Simulation summary

orthorhombic PbTi2O6 (space group Pbcn), (311) surface, against: TiO2; band alignment (HSE06, as a correction to r²SCAN+rVV10) (remark: about 0.6 eV less on a face of like energy); hole barrier Φh from rutile TiO2 at the HSE06 level: 0.23 eV
trigonal SrBi2O6 (space group P-31m), (0001) surface; band alignment (HSE06, as a correction to r²SCAN+rVV10) (remark: about 1.9 eV more on a face of like energy); hole barrier Φh from rutile TiO2 at the HSE06 level: -1.75 eV